DFT results

Within r²SCAN+rVV10//rev-vdW-DF2, O<sub>2</sub>(ads) → 2 O(ads) on Ru(0001) covered with 2.9 C<sub>2</sub>H<sub>5</sub> nm⁻² (surface cell area 1.02 nm²) (remark: the same calculation in rev-vdW-DF2 missed its lab check on clean surfaces' barriers; the layer rearranges into a higher form than its reference, and a lower one may exist; the search may have missed a lower arrangement of the layer; any barrier to entering the layer is left out; no saddle, as the path falls straight to the products) is found to have an energy of the proposed path's top relative to the gas-phase reactant of -1.88 eV.
Within optB88-vdW//rev-vdW-DF2, the reaction MoBr4* → MoBr3* + Br* on Mo(110) precovered with 5.3 Br per nm² (1.12 nm² cell) (remark: the same calculation in rev-vdW-DF2 missed its lab check on clean surfaces' barriers; the barrier may be too high, as the path starts above the reactants' lowest state; no saddle, and the path may rise further) is found to have an energy of the proposed path's top relative to the gas-phase reactant of -2.89 eV.